{"formula": "CsLi2Sb", "sg": "Fm-3m", "xc": "GGA-PBEsol", "lowest zone-centre optic mode frequency (negative when imaginary) [1/cm]": 68.42}
{"formula": "SnSi3", "sg": "Fmm2", "xc": "GFN1-xTB (tight binding)", "lowest zone-centre optic mode frequency (negative when imaginary) [1/cm]": 73.98}